Simulation summary

According to GGA-PBEsol, Pb_In in As3Ga5InP3 (P3m1) (1 in every 4 substituted) (remark: doubtful) has a net spin moment of the cell of 0.331 μB and a largest spin moment on one atom of 0.034 μB.

According to MS-B86bl, the (010) I5Na4Tl surface (Immm) (slab thickness = 6.6 Å) (remark: doubtful: it includes the strain energy of another functional's geometry) has a surface energy of 0.02 J/m².

According to GGA-PBEsol, NiAs-type CoSb (P63/mmc) has a density of states within about 0.4 eV of the Fermi level of 0.727 states/eV per atom.

According to r²SCAN, the (10-10) Al3IrNb2 surface (P63/mmc) (slab thickness = 8.9 Å) has a mean distance to the nearest neighbour of 2.604 Å, a distance between the film's outermost nuclei of 7.622 Å and a shortest distance between two atoms of 2.460 Å.

According to r²SCAN, Ta_Zr (6-fold site) in C4Sc2Zr3 (C2/m) (1 in every 9 substituted) has a lattice constant a of 11.01 Å, a lattice constant b of 3.310 Å, a lattice constant c of 8.193 Å, a mean distance from the doped site to its 6 nearest neighbours of 2.291 Å and a change in volume per atom of -1.851 %.

According to GGA-PBEsol, C2NNbTi2 (I4mm) has a density of states within about 0.2 eV of the Fermi level of 0.350 states/eV per atom, a shear modulus (Hill average) of 204.7 GPa, a Young's modulus (Hill average) of 498.5 GPa, an elastic constant C11 of 554.7 GPa, an elastic constant C12 of 193.8 GPa and an elastic constant C13 of 140.5 GPa.

At the r2SCAN+D3(BJ) level, Ga5InMg6 (C2/m) shows a density of states within about 0.4 eV of the Fermi level of 0.316 states/eV per atom.

At the HSE level, Al2C4W3Zr3 (P3m1) shows a density of states within about 0.4 eV of the Fermi level of 0.330 states/eV per atom.